Calculated properties

## a Ga dangling bond (backed by three N) near the interface of SiO2 on the polar faces of GaN, 0.7 Å into the GaN from interface 1, the Ga face, (0001), of GaN against SiO2, total charge 0, reaction: among the atoms of Ga• + HCl, a step that breaks O-H and forms Ga-Cl
r2SCAN results
remark: one path at one site in one model; a more direct path may be much lower; a doubtful saddle; no saddle lies above both ends; not checked against measurements
forward reaction barrier: 0.89 eV

## missing O atom near the interface of amorphous SiO₂ with amorphous InGaZnO₄, 5.9 Å into the amorphous SiO2 from interface 2, total charge 0, reaction: Si-Si + HF → Si-F + H-Si
RPBE results
remark: one path at one site in one model; may include a change elsewhere in the stack; the reactants have a lower arrangement; not checked against measurements
forward reaction barrier: 1.73 eV
energy change of the reaction (products minus reactants): 0.11 eV